First-principles data

CsCl-type ScRu, +3% strain applied along the [110] axis by PW91 (remark: without LO-TO splitting) → top optical phonon 222 cm-1
rock-salt GeC (Fm-3m), -1.5% biaxial strain in the (001) plane by DFT (r2SCAN) (remark: without LO-TO splitting) → top optical phonon 255 cm-1